DFT results

crystal  symmetry  functional  result
lanthanum(III) selenide  R-3c  r2SCAN+rVV10  ⟨V_Bader⟩(La) 23.0 Å³; ⟨V_Bader⟩(Se) 39.9 Å³
CuInV4S8  I-4m2  DFT-r2SCAN  ⟨V_Bader⟩(Cu) 13.8 Å³; ⟨V_Bader⟩(In) 18.1 Å³; ⟨V_Bader⟩(V) 9.8 Å³; ⟨V_Bader⟩(S) 23.3 Å³
Hf6IrSn2  P-62m  DFT-r2SCAN  ⟨V_Bader⟩(Hf) 17.7 Å³; ⟨V_Bader⟩(Ir) 27.2 Å³; ⟨V_Bader⟩(Sn) 28.7 Å³
Sc4CuGa3  R-3m  DFT-r2SCAN  ⟨V_Bader⟩(Sc) 12.0 Å³; ⟨V_Bader⟩(Cu) 21.7 Å³; ⟨V_Bader⟩(Ga) 25.5 Å³
Ti4CuC2S  P-6m2  DFT-r2SCAN  ⟨V_Bader⟩(Ti) 9.2 Å³; ⟨V_Bader⟩(Cu) 20.1 Å³; ⟨V_Bader⟩(C) 13.3 Å³; ⟨V_Bader⟩(S) 18.2 Å³
VCrIrAl  F-43m  DFT-r2SCAN  ⟨V_Bader⟩(V) 9.7 Å³; ⟨V_Bader⟩(Cr) 12.4 Å³; ⟨V_Bader⟩(Ir) 25.9 Å³; ⟨V_Bader⟩(Al) 5.6 Å³
ScRh2Bi  Fm-3m  DFT-r2SCAN  ⟨V_Bader⟩(Sc) 10.4 Å³; ⟨V_Bader⟩(Rh) 19.6 Å³; ⟨V_Bader⟩(Bi) 20.6 Å³
MgRh14Cu  P4/mmm  DFT-r2SCAN  ⟨V_Bader⟩(Mg) 4.8 Å³; ⟨V_Bader⟩(Rh) 14.6 Å³; ⟨V_Bader⟩(Cu) 10.7 Å³
Sc5Rh4Sn  P4/mmm  DFT-r2SCAN  ⟨V_Bader⟩(Sc) 10.7 Å³; ⟨V_Bader⟩(Rh) 23.6 Å³; ⟨V_Bader⟩(Sn) 30.8 Å³
Ba2Mg2Zn3  C2/m  DFT-r2SCAN  ⟨V_Bader⟩(Ba) 30.0 Å³; ⟨V_Bader⟩(Mg) 14.0 Å³; ⟨V_Bader⟩(Zn) 32.2 Å³
Cs2AgYI6  Fm-3m  r2SCAN+rVV10  ⟨V_Bader⟩(Cs) 43.2 Å³; ⟨V_Bader⟩(Ag) 20.0 Å³; ⟨V_Bader⟩(Y) 15.7 Å³; ⟨V_Bader⟩(I) 50.9 Å³
Ca3Pd4Sb2  C2/m  DFT-r2SCAN  ⟨V_Bader⟩(Ca) 14.5 Å³; ⟨V_Bader⟩(Pd) 24.7 Å³; ⟨V_Bader⟩(Sb) 30.6 Å³
C16H13BF2O3  P-1  r2SCAN+rVV10  ⟨V_Bader⟩(C) 10.2 Å³; ⟨V_Bader⟩(H) 6.2 Å³; ⟨V_Bader⟩(B) 1.1 Å³; ⟨V_Bader⟩(O) 14.6 Å³; ⟨V_Bader⟩(F) 15.8 Å³
LiTl3Mn2Cl9  P-3m1  r2SCAN+U  ⟨V_Bader⟩(Li) 3.6 Å³; ⟨V_Bader⟩(Tl) 30.5 Å³; ⟨V_Bader⟩(Mn) 10.1 Å³; ⟨V_Bader⟩(Cl) 27.8 Å³
TlCrOsO6  P312  DFT-r2SCAN  ⟨V_Bader⟩(Tl) 16.5 Å³; ⟨V_Bader⟩(Cr) 7.2 Å³; ⟨V_Bader⟩(Os) 10.2 Å³; ⟨V_Bader⟩(O) 12.2 Å³
Sr2PdO3  Immm  DFT-r2SCAN  ⟨V_Bader⟩(Sr) 16.3 Å³; ⟨V_Bader⟩(Pd) 16.4 Å³; ⟨V_Bader⟩(O) 13.8 Å³
C7H3NO4Zn  Pna21  r2SCAN+rVV10  ⟨V_Bader⟩(Zn) 9.9 Å³; ⟨V_Bader⟩(C) 8.6 Å³; ⟨V_Bader⟩(O) 15.5 Å³; ⟨V_Bader⟩(N) 13.4 Å³; ⟨V_Bader⟩(H) 6.0 Å³
La8CoGa3  P63mc  DFT-r2SCAN  ⟨V_Bader⟩(La) 27.1 Å³; ⟨V_Bader⟩(Co) 25.7 Å³; ⟨V_Bader⟩(Ga) 34.6 Å³
Y2Sc4Te9  P-3c1  r2SCAN+rVV10  ⟨V_Bader⟩(Y) 16.3 Å³; ⟨V_Bader⟩(Sc) 11.9 Å³; ⟨V_Bader⟩(Te) 44.1 Å³
YGaAl  Pnma  DFT-r2SCAN  ⟨V_Bader⟩(Y) 16.8 Å³; ⟨V_Bader⟩(Ga) 28.0 Å³; ⟨V_Bader⟩(Al) 16.6 Å³
In8Ga5Sn  I-4  DFT-r2SCAN  ⟨V_Bader⟩(In) 24.9 Å³; ⟨V_Bader⟩(Ga) 22.4 Å³; ⟨V_Bader⟩(Sn) 28.6 Å³
RhZn2  I41/amd  DFT-r2SCAN  ⟨V_Bader⟩(Rh) 17.0 Å³; ⟨V_Bader⟩(Zn) 11.8 Å³
Li2SeO4·H2O  P21  DFT-r2SCAN  ⟨V_Bader⟩(Li) 3.1 Å³; ⟨V_Bader⟩(H) 2.1 Å³; ⟨V_Bader⟩(Se) 8.2 Å³; ⟨V_Bader⟩(O) 18.5 Å³
BaLa2In3  P4/mmm  DFT-r2SCAN  ⟨V_Bader⟩(Ba) 30.7 Å³; ⟨V_Bader⟩(La) 26.7 Å³; ⟨V_Bader⟩(In) 38.8 Å³